Calculated properties

## bare Ir(111) slab, surface Ir atom (bonded to H and 9 Ir, and to S of the adsorbate; 0.1 Å above the adsorbate-free surface's top heavy atom; one of 2 alike) beside reacted H2S (split into S (on Ir) and 2 × H (on Ir)), θ = 0.98 nm⁻²
r2SCAN ΔSCF on r2SCAN+rVV10 geometries results
remark: other products may be lower
core-level Ir 4f7/2 binding energy (from the Fermi level, calibrated to one measured line): 60.61 eV
core-level Ir 4f7/2 binding-energy shift (relative to the substrate's own line): -0.20 eV
initial-state part of the Ir 4f7/2 shift (relative to the substrate's own line): -0.29 eV
final-state (screening) part of the Ir 4f7/2 shift (relative to the substrate's own line): 0.09 eV